Simulation summary

Formula  Space group  System  Method  Remark  Result
anti-ThCr2Si2-type La₂BiO₂  -  -  DFT-PBEsol  -  calculated E_gap 0.00 eV
TaSnS2  P63/mmc  -  rSCAN  doubtful: it includes the strain energy of another functional's geometry  ΔEf -0.95 eV per atom
BaPbHfSnO₆  P4mm  1/1 superlattice  DFT-r2SCAN  -  mass per unit volume 8.719 g/cc; mean NN distance 2.203 Å; lattice parameter a 4.135 Å; c 8.218 Å; average bond length from Sn to its 6 closest atoms 2.058 Å; average bond length from Hf to its 6 closest atoms 2.070 Å
ordered Al₀.₅Ga₀.₅P₀.₂₅As₀.₅Sb₀.₂₅  Cm  2/2 superlattice  DFT-PBE  -  ΔEf -0.33 eV per atom
Co2PdPtNi2  P3m1  1 + 1 superlattice  DFT (LDA)  doubtful: it includes the strain energy of another functional's geometry  ΔEf 0.08 eV per atom
ordered In₀.₅Ga₀.₅Se  -  2D form, bilayer, 0° twist, Se atop In  PBE+D3(BJ)  doubtful  electron affinity χ 4.72 eV
B2 MgLi  Pm-3m  -  DFT-PBEsol  -  ΔEf -0.07 eV per atom
rhombohedral Bi  -  -  DFT-PBE  doubtful: the k-mesh, or the interpolation on it, may be too coarse  density of states within about 0.4 eV of the Fermi energy 0.199 states/eV per atom
WSe₂  -  2D form, bilayer, one layer rotated by 180°, Se at the hollow site  rev-vdW-DF2  -  electron affinity χ 3.86 eV
BiSbSe₃  -  2D form, bilayer, 0° twist, Se over deeper-lying Se  DFT-HSE06  -  calculated minimum vertical band gap 0.847 eV
NiPdSi₂  P2₁/m  -  LDA (VWN)  -  density of states within about 0.4 eV of the Fermi energy 0.318 states/eV per atom
WS₂  P6₃/mmc  -  PBE+D3(BJ)  -  electron band mass 0.50 m_0
ZrSeTe  -  2D form, bilayer, one layer rotated by 180°, Se directly above Te  PBE+D3(BJ)  -  density of states within about 0.2 eV of the Fermi energy 0.242 states/eV per atom; interlayer binding energy of the bilayer 0.306 J/m2
MoTe2  -  sheet, two layers, parallel, Te over Te  DFT (LDA)  -  E_vac − E_VBM 5.08 eV
Co₂NiPtGe₂Si₂  P4mm  2/2 superlattice  optB88-vdW  doubtful  density of states within about 0.4 eV of the Fermi energy 0.512 states/eV per atom; spin polarisation of the electronic states near the Fermi level -8.37 %
HfScV2Al4Sb4  C222  1 + 1 superlattice  DFT (LDA)  -  cell volume per atom 18.2 Å3/atom
Ge₂SbBiSe₅  -  2D form, parallel bilayer, Se-on-Se stacking  r²SCAN+rVV10  -  calculated E_gap 0.69 eV
InGaTe2  -  sheet, two layers, turned 180°, Te over Te  PBEsol+D4  doubtful  electron affinity χ 3.90 eV
ordered Hg₀.₅Zn₀.₅Se₀.₅S₀.₅  R3m  2/2 superlattice  MACE-MPA-0 (machine-learned potential)  -  ΔEf -0.43 eV per atom
SnBiSbTe4  -  sheet, two layers, parallel, Te over Bi  rev-vdW-DF2  -  lattice parameter a 4.376 Å; mean NN distance 3.093 Å; thickness between the outermost atoms 25.55 Å; centre-to-centre interlayer spacing 14.32 Å
AlBSb₂  P4̄m2  -  r²SCAN+D4  doubtful: so small a gap may close between the k-points  calculated E_gap 0.09 eV
LiBiO₃  R3̄c  -  SevenNet-0 (machine-learned potential)  -  cell volume per atom 12.7 Å3/atom
ordered Hf₀.₅Zr₀.₅MoN₂  P6̄m2  2/2 superlattice  TPSS  -  calculated E_gap 0.00 eV
SnBiSbS₄  -  2D form, bilayer, one layer rotated by 180°, S over deeper-lying S  DFT (LDA)  doubtful  electron affinity χ 5.41 eV